First-principles data

compound, system, functional, remark, internuclear distance of the carbon-oxygen bond [Å], length of the shortest carbon–carbon bond [Å], length of the longest carbon–carbon bond [Å], height above the topmost non-hydrogen atom of the adsorbate-free surface [Å]
"dehydrated amorphous SiO2 with strained, exposed Si sites and 1.4 free OH/nm²", "C atom (in C5HF6O2; bonded to O and 2 C; one of 2 alike) of reacted hexafluoroacetylacetone (enol) (split into C5HF6O2 (on Si) and H (on O)), adsorbate coverage of 0.69 per nm²", r²SCAN+rVV10, "one small patch, and a learned potential made the glass; the surface is metastable, as it has a lower form; other products may be lower", 1.21, 1.46, 1.55, 1.1